Calculated properties

amorphous SiO2 surface at a coverage of 4.1 OH per nm², surface Si atom (bonded to 3 O, and to C of the adsorbate; 1.2 Å below the adsorbate-free surface's top heavy atom) beside reacted C2H2 (inserted into a surface Si-O bond), coverage 0.69 per nm² / r2SCAN+rVV10 (remark: one small patch, and a learned potential made the glass; the surface is metastable, as it has a lower form; other products may be lower) / d_min(Si–O): 1.61 Å / max. Si-O bond distance: 1.66 Å / Si–C(ads) bond length: 1.84 Å
Na5Sn2 (R-3m) / r2SCAN / hexagonal lattice constant a: 5.412 Å / c (hexagonal axes): 22.235 Å